GGA-PBEsol gives random vacancies on the N sublattice of HfN (space group #225) (N-site fraction 12%, overall site fraction 5.8/100) a typical dNN(N–N) of 3.15 angstrom, a typical nearest-neighbor distance from N to Hf of 2.22 angstrom and a typical dNN(Hf–Hf) of 3.13 angstrom.
HSE06 on r2SCAN geometries predicts that a Ga atom (neighbours O at 1.82, 1.85, 1.86 and 1.88 Å; nearest metal Ga at 2.85 Å; 4.36 Å from the defect) at an O vacancy (charge +1; the missing O was bonded to 1 In, 1 Ga and 1 Zn; nearest metals Ga at 1.8 Å, In at 2.1 Å, Zn at 2.7 Å, Zn at 3.0 Å and Ga at 3.4 Å) in amorphous InGaZnO4 (remark: a learned potential made the glass; this form is never the stable one in HSE06) has an atomic s spin population ρs in the PAW sphere of 0.004 electrons, a p-projected spin density integrated over the atomic PAW sphere of 0.004 electrons and a d component of the site-projected spin magnetisation (PAW sphere) of 0.002 electrons.
ωB97M-V/C-PCM//B3LYP-D4 with no outer waters predicts that ligand substitution in water (C₄H₄O₅²⁻ + [Ga(H₂O)₆]³⁺ ⇌ [Ga(C₄H₄O₅)(H₂O)₃]⁺ + 3 H₂O) (ligand, in any protonation state: L-malate) (remark: the same calculation in ωB97M-V/SMD missed its lab check) has a base-10 logarithm of the binding constant K at 25 °C of 36.9.
LAK on r2SCAN geometries predicts that an O atom (bonded to 3 In and 1 Zn at 2.03 to 2.31 Å) in amorphous In-Ga-Zn oxide (In:Ga:Zn = 4:2:3) (defect-free, quenched sample 1) (remark: such values missed their lab check; a learned potential made the glass) has a ¹⁷O quadrupole coupling C_Q (eQV_zz/h) of 2.48 MHz.
PBEsol at r2SCAN's lattice predicts that a N_O center in hafnon (HfSiO₄) (charge -1, Cs symmetry, local vibrational mode: the 2nd highest of 2, in a phonon gap) (remark: its lab check passed, but had no case like this; may lie within the host's longitudinal optical band) has a harmonic wavenumber ν̃ of 682 1/cm.
r2SCAN+rVV10 gives Si-doped t-Hf₀.₅Zr₀.₅O₂ (P42/nmc, 6.25% Si on cation sites) (epitaxially strained to the (111) plane of the polar phase at +2% biaxial strain, in its own lowest-energy orientation, single Hf₁₅Zr₁₅Si₂O₆₄ SQS) (remark: the tetragonal cell is distorted, and is tetragonal only on average) a crystallographic density of 7.883 g/cc and an effective polar vibrational mode frequency of 268 1/cm.
ωB97X-D3(BJ) gives the gas-phase abstraction pathway from ZnCl₂ + H to ZnCl + HCl an entropy of activation at 298 K with respect to the free reactants (doublet channel, 1 bar standard state) of -72.2 J/(mol K) and a zero-point energy of the doublet transition state relative to the separated reactants of 7.6 kJ/mol.
r2SCAN+rVV10 predicts that the reaction Ge (adatom) + Si (top layer) → Ge (top layer) + Si (adatom) (an adatom's exchange into the top layer) on adsorbate-free Si(001)-(2×1) strained biaxially by −3.0% in the surface plane (in-plane supercell area 2.22 nm²) (remark: not checked against measurements) has a ΔE_rxn of 0.30 eV and an E_rxn to the product, at the best site located of 0.06 eV.